First-principles data

- ZrGe2O6 (space group P-31m): r2SCAN+rVV10 equilibrium crystal shape (ECS) elongation 1, flatness of the equilibrium crystal shape 1.09, fractional area of the dominant set of symmetry-equivalent faces on the Wulff polyhedron 63 %, mean surface energy of the equilibrium morphology 1.54 J/m^2, ΔE_f (5 nm particle) -2.384 eV atom⁻¹, degree of sphericity of the equilibrium crystal habit 0.94
- Mg2C (space group Fm-3m), interstitial Cu: the study of a defect (r2SCAN, against HSE06's band edges) defect formation energy at mid-gap under the most favorable growth conditions 2.75 eV, midgap interstitial formation energy E_form relative to the elemental phase 2.46 eV
- Hf3Cu4Si4 (001) surface (space group Immm), sites: 1: RPA, on RPBE's structures ΔE_H* (RPA) -0.88 eV, E_ads^RPA(CO) -2.34 eV, RPA adsorption energy of H relative to that of CO 1.46 eV
- Zr3BiTe (space group P21/m): DFT (r2SCAN) shear modulus μ 41 GPa, E-modulus 103 GPa
- La18Mn8GeSb36 (space group C2): DFT (r2SCAN) theoretical density 6.55 g/cm^3, energy above the lowest-energy combination of other phases 34 meV per atom, cohesive energy 3.96 eV atom⁻¹, N(E_F) 0.14 per eV per atom
- lithium thioindate (LiInS2) (space group Pna21), (010) facet: r2SCAN+rVV10 valence band maximum below the vacuum level 6.5 eV
- Na3TlAg2O6 (space group C2/m): DD-RSH-CAM with spin-orbit coupling calculated E_gap 2.7 eV
- MnPd3Cu4 (space group P4/mmm): DFT (r2SCAN) net magnetic moment μ 0.6 μB/atom
- BaCu9Sn4 (space group I4/mcm): DFT (r2SCAN) shear modulus μ 56 GPa, E-modulus 141 GPa
- Rh2Se9Cl6 (space group I41/a): r2SCAN+rVV10 theoretical density 4.27 g/cm^3, energy above the lowest-energy combination of other phases -8 meV per atom, cohesive energy 3.06 eV atom⁻¹
- Hf5Al2C3 (space group R-3m), F in an interstitial position: DFT (r2SCAN) E_bind (single F interstitial) 3.81 eV, relaxation volume Ω_rel of an interstitial fluorine atom 2.7 Å^3, total magnetic moment of the cell with one extra F atom relative to the pristine cell 0.00 μB
- Nb5Se2S2 (space group C2/m): DFT (r2SCAN) ΔE_f -0.9 eV atom⁻¹
- Nb5Pd4P4 (space group I4/m): DFT (PBEsol) shear modulus μ 84 GPa, E-modulus 224 GPa
- wurtzite-stannite Ag2ZnGeS4 (110) surface: r2SCAN+rVV10 specific surface energy 0.4 J/m^2
- Sr2ScIrO6 (021) surface (space group C2/m): DFT (r2SCAN) specific surface energy 1.5 J/m^2
- Sr3PbO4 (space group Pmn21): DFT (r2SCAN) O vacancy formation energy E_vac at the surface 4.80 eV